Simulation summary

Formula & Space group & System & lab value & Method & Remark & Result \\
\hline
YInTe₃ & R3m, rhombohedral & - & - & HSE & - & computed energy gap 1.1 eV \\
Ti₂Si & I4/mcm, tetragonal & - & - & DFT-LDA & - & ΔHf -0.7 eV/atom \\
BaAg2Te2 & Pnma & - & - & r2SCAN+rVV10 & another defect is cheaper & lowest formation energy of an AB + BA antisite defect pair 2.10 eV \\
Sr₃Hg₂Sn₃ (010) & Cmcm, orthorhombic & - & - & RPBE & - & RPBE-calculated hydrogen adsorption energy ΔE_H* 0.04 eV \\
MnNi₁₅Zn₄ & P4/mmm, tetragonal & interstitial carbon & - & r²SCAN & - & interstitial carbon binding energy 0.25 eV; lattice volume expansion due to a single carbon interstitial 6.6 Å^3; M_tot(host cell + one C atom) − M_tot(host cell) -2.53 μB \\
TaPd₅ (010) & Cmmm, orthorhombic & - & - & RPBE & - & RPBE-calculated oxygen adsorption energy ΔE_O* 1.52 eV; RPBE Ead(CO) -0.77 eV; O adsorption energy minus CO adsorption energy (RPBE) 2.299 eV \\
beta-molybdenum digermanide (001) & I4/mmm, tetragonal & slab: large & - & RPBE & - & RPBE-calculated carbon adsorption energy ΔE_C* 2.29 eV; RPBE-calculated oxygen adsorption energy ΔE_O* 0.72 eV; ΔE_C* − ΔE_O* (RPBE) 1.58 eV \\
YMgCu10 & R3m & (11-20) surface & - & r²SCAN & - & work function φ 3.9 eV \\
Ca3ZnO & Pm-3m & - & - & r²SCAN & - & ΔHf -1.3 eV/atom \\
AgZn₂F₅ & Cmcm, orthorhombic & - & - & r2SCAN+rVV10 & - & net magnetic moment μ 0.0 μB/atom \\
N-Nb2O5 & C2/m & - & Nb2O5 (amorphous): band gap 3.4 eV & HSE & - & computed energy gap 3.0 eV \\
Tl₂PbMo₂O₈ & R3̄m, rhombohedral & - & - & r2SCAN+rVV10 & - & me* 1.99 m_0 \\